DFT results

- reaction Ru(EtCp)2(g) + 5 H2(g) → Ru(s) + 7 C2H4(g): RPBE//rev-vdW-DF2 (remark: this method missed its lab check, putting depositions too far uphill) E_elec(products) − E_elec(reactants) 0.99 eV, Gibbs free energy of reaction at 200 °C and 1 bar partial pressure of each gas -0.33 eV, Gibbs free energy of reaction at 300 °C and 1 bar partial pressure of each gas -0.71 eV, Gibbs free energy of reaction at 400 °C and 1 bar partial pressure of each gas -1.06 eV
- amorphous SiO2 with 4.1 OH per 100 Å² of surface, reaction O-H* + SiH3Cl → O-SiH2Cl* + H2, simulation cell cross-section 1.45 nm²: ωB97M-V//r2SCAN+rVV10 (remark: not checked against measurements; one patch of a glass that a learned potential made; the slab has a lower form) reaction energy from the separated reactants to the adsorbed products -0.99 eV, net reaction energy with reactants and products at infinite separation -0.94 eV, reaction energy from the separated reactants to the separated products, with the surface annealed -1.12 eV, gaseous product desorption energy 0.06 eV
- amorphous InGaZnO4 (cooled at 3 K/ps), H that isn't a hydroxyl's at interstitial H (charge 0; with a neutral H atom or a hole on O): LAK on r2SCAN geometries (remark: a learned potential made the glass; such forms are almost never the stable ones; most sites ionize in HSE06) isotropic ¹H hyperfine coupling (mean over the 5 sites where it's bonded to 2 Zn) 794 MHz
- Si2Cl6 on the bare p(2×2)-reconstructed Si(100) surface with buckled dimers, undissociated, 0.85 molecules/nm²: RPBE-D3//r2SCAN+rVV10 (remark: the same calculation in r2SCAN+rVV10 missed its lab check; at best metastable, as a reacted form is lower in r2SCAN+rVV10) adsorption energy (negative if bound) -0.88 eV
- zinc-blende SiGe (space group F-43m), B on Ge's site, an ordered alloy, in its lowest form at each charge: DD-r2SCAN (remark: not checked against measurements) relaxation volume in charge state -1 with the Fermi level at the valence band maximum -21.7 Å^3, defect relaxation volume in charge state -1 at EF = E_CBM -19.0 Å^3, change in formation energy per unit tensile biaxial strain in the (001) plane for charge state -1 with the Fermi level at the valence band maximum 152 meV/%, rate of change of formation energy with axial tensile strain, stress applied along [110] only, charge -1, electron chemical potential at the valence band maximum 73 meV/%
- 4H-SiC (space group P63mc), Cl on C's site next to interstitial H, 4H polytype, charge +1, spin 1/2, on the quasi-cubic site of C, about C1 symmetry: DFT-HSE06 net unpaired spin on all carbon atoms combined 0.25 electrons, net unpaired spin on all chlorine atoms combined 0.02 electrons, net unpaired spin on all hydrogen atoms combined 0.00 electrons, net unpaired spin on all silicon atoms combined 0.72 electrons
- pristine iridium (111) substrate, Cl atom (bonded to 3 Ir of the surface) of the adsorbed product of the step HfCl4 → HfCl3* + Cl*, coverage 0.98 × 10¹⁴ cm⁻²: r2SCAN ΔSCF on r2SCAN+rVV10 geometries (remark: its lab check passed, but had no case like this; the product may have lower forms) Cl 2p3/2 BE (vs. EF, one-point calibration to experiment) 198.74 eV
- 3.12 cat.% Si-doped tetragonal ZrO2 (P42/nmc) with 1.56% uncompensated O vacancies per O site, fully relaxed Zr31SiO63 supercell, one special quasi-random structure: DFT (LDA) (remark: the same calculation in r2SCAN+rVV10 missed its lab check) energy relative to the polar orthorhombic Pca2_1 phase -18.6 meV per formula unit
- Al3Sc (space group Pm-3m), random distribution of interstitial nitrogen, mean over directions with stationary atoms, 5.8 defects for every 100 sites of the host lattice: LDA + Kubo-Greenwood on PBEsol geometries (remark: not checked against measurements) residual electrical resistivity 73.5 uOhm cm, residual resistivity per unit defect concentration 13 μΩ cm per % of sites
- F2 adsorbed on chlorinated monoclinic HfO2(-111), with 2.3 terminal Cl and 6.9 bridging Cl per nm², coverage 0.76 per nm², reacted: split into 2 × F (on Hf), 1 F-F bond opened: ωB97M-V//r2SCAN+rVV10 (remark: not checked against measurements; other products may be lower) adsorption energy with surface reaction, referenced to the gas-phase molecule (exothermic negative) -4.88 eV
- O at the Σ3 (112)[1-10] symmetric tilt grain boundary in fcc Cu, most stable site, one solute atom per 0.63 nm²: DFT-r2SCAN nearest Cu neighbor distance of the O solute 1.95 Å, QTAIM charge of the O solute -1.11 e, Voronoi cell volume of the O solute 9.3 Å^3
- Pb2ZrTiO6 (space group R3m), interstitial Cr, in the growth that favours it most, with chemical potentials relative to the elements of -2.4 eV for Cr: r2SCAN with HSE06 band edges (remark: a lower state may be missing; not checked against measurements) energy of formation for net charge +5 with the electron chemical potential at the VBM -5.34 eV, energy of formation for net charge +4 with the electron chemical potential at the VBM -4.78 eV, energy of formation for net charge +3 with the electron chemical potential at the VBM -3.81 eV, energy of formation for net charge +2 with the electron chemical potential at the VBM -1.87 eV, defect formation energy with EF halfway between the VBM and CBM 2.01 eV
- Si-terminated NiSi2(111) with an adsorbed F atom: detailed balance with unit sticking on RPBE//rev-vdW-DF2 (remark: the same calculation in rev-vdW-DF2 missed its lab check on binding energies) log10 of the desorption rate constant in s⁻¹ at 200 °C -38.3, log10 of the desorption rate constant in s⁻¹ at 300 °C -29.1, log10 of the desorption rate constant in s⁻¹ at 400 °C -22.6
- polar o-phase (Pca21) Hf0.5Zr0.5O2 (101) film with 8 layers of metal ions and vacuum on both sides, +3% in-plane biaxial strain, no adsorbates, polar axis along [001], Hf and Zr on alternating planes: one-shot HSE06 on r2SCAN+rVV10 orbitals and geometries (remark: not checked against measurements; it may have no barrier to the lower form; only metastable; the k-mesh can miss a band edge) ionisation energy EI on the P+ side 6.05 eV, ionization potential (IP) of the negative polar face 7.12 eV, EA (positive polar face) 1.42 eV, electron affinity (negative polarization face) 2.50 eV, calculated E_gap (counting any surface states) 4.6 eV
- Al2O3/Al0.25Ga0.75N(0001) interface, O atom (bonded to 3 Ga at 1.92 to 2.23 Å and 1 Al at 1.94 Å; 0.1 Å from the defect's centre; 1.4 Å into the Al0.25Ga0.75N from the interface at the Ga face (0001) of Al0.25Ga0.75N) at an N vacancy (charge +3; 1.5 Å into the Al0.25Ga0.75N from the interface at the Ga face (0001) of Al0.25Ga0.75N) in a stack: DFT-HSE06 (remark: one small model of the interface; the glass has partly ordered; includes a wider rearrangement of the stack; atoms move off their sites) O IAO charge (ground state) -0.73 e
- junction between the tantalum-terminated (111) face of rock-salt TaN and the (111) face of face-centered cubic rhodium, layers listed bottom to top, 3:4 commensurate supercell, up to 0.1% strain, close-packed directions misaligned by 30° between successive crystals: DFT-r2SCAN (remark: an idealized interface) net Q_Bader/A of the bottom TaN 6.9 e/nm², net sheet charge density of the upper Rh (Bader partitioning) -6.9 e/nm²
- hydroxylated wz-ZnO(0001) slab with a bridging OH surface density of 5.6 nm⁻², reaction OH* + aniline → NHPh* + H2O, supercell area 1.08 nm², p_gas = 10 Pa: transition-state theory on ωB97M-V//r2SCAN+rVV10 (remark: r2SCAN+rVV10 missed its lab check on sticking probabilities; no saddle was found; the polar slab has an unscreened field) log10 of the reaction probability at 250 °C 0.0
- OH-containing amorphous SiO2 (OH/Si molar ratio 1/6, cell composition Si36O75H6), reaction Si-O + NH3 → Si-NH2 + H-O of one molecule with one Si-O bond, for one 1.62 Å Si–O bond selected for low product energy, attacked Si coordinated by 4 O, leaving O by 2 Si, Si–O–Si angle 152°: transition-state theory on r2SCAN+rVV10 (remark: not checked against measurements; the glass is a bond-switching model; may be several orders of magnitude too high; rough, as the saddle's unstable mode wasn't resolved; no tunnelling or back reaction) log₁₀ of the elementary-step rate constant in s⁻¹ once the molecule has reached the bond, at 25 °C -13.9, lg r at 25 °C (reaction frequency r per bond in s⁻¹, gas uptake equilibrated at 1 bar) -13.9
- clean (110) surface of tungsten, reaction C6H6N* + H2 → aniline + H* at a full inhibitor layer of aniline (bound by aniline → C6H6N* + ½ H2; 2.0 per nm²), supercell area 1.48 nm², p_gas = 10 Pa: transition-state theory on optB88-vdW//r2SCAN+rVV10 (remark: r2SCAN+rVV10 missed its lab check on layers' densities and losses) Arrhenius desorption energy E_des of the gaseous product, T = 250 °C 2.54 eV, common logarithm of k_des in s⁻¹ for the volatile product at 250 °C -4.2